Simulation summary

Compound, Symmetry, System, Functional, Peak thermoelectric power factor per relaxation time at 300 K [×10¹⁰ W/(m K² s)], Peak thermoelectric power factor per relaxation time at 600 K [×10¹⁰ W/(m K² s)], Peak thermoelectric power factor per relaxation time at 900 K [×10¹⁰ W/(m K² s)]
yttrium bismuth oxide Y₃BiO₆, "Cmc2₁, #36", mobile electrons, HSE06 + spin-orbit coupling, 4.1, 11, 17